| compound | space group | method | result |
|---|---|---|---|
| SrMn4O8 | C2/m, #12 | r2SCAN+U | magnetisation 0.90 T |
| Ni7Pt5 | C2/m | r2SCAN | magnetisation 0.57 T; spin polarisation at Fermi level -66 % |
| Mn6RuPt | P4/mmm | r2SCAN | magnetisation 0.78 T; spin polarisation at Fermi level -38 % |
| CoNi14Ga | Amm2, #38 | r2SCAN | magnetisation 0.74 T; spin polarisation at Fermi level -68 % |
| K5Ti2F12 | P1, #1 | r2SCAN+U | magnetisation 0.034 T |
| VRuRh | P3m1, #156 | r2SCAN | magnetisation 0.019 T; spin polarisation at Fermi level 11 % |
| Y2Mn3Si5 | P4/mnc, #128 | r2SCAN | magnetisation 0.13 T; spin polarisation at Fermi level 8 % |
| K2TlUCl8 | P2/m, #10 | r2SCAN+U | magnetisation 0.027 T |
| HfTa4Ru5 | P4/mmm, #123 | r2SCAN | magnetisation 0.006 T; spin polarisation at Fermi level 3 % |
| Fe2CoPd9 | P4/mmm, #123 | r2SCAN | magnetisation 0.81 T; spin polarisation at Fermi level -58 % |
| IrPd12Pt3 | P4/mmm, #123 | r2SCAN | magnetisation 0.19 T; spin polarisation at Fermi level -9 % |
| Sc12NiIn3 | P4/mmm | r2SCAN | magnetisation 0.17 T; spin polarisation at Fermi level 58 % |